Calculated properties

We ran rev-vdW-DF2 on Sn(tBu)(NMe2)3 adsorbed on bare Cu(111) (non-dissociative adsorption, θ = 0.67 nm⁻²) (remark: partly dissociated, with a bond stretched by over 18%; at best metastable, as a reacted form is lower in r2SCAN+rVV10) and found that its closest bonding distance of adsorbate Sn to surface Cu is 2.60 Å.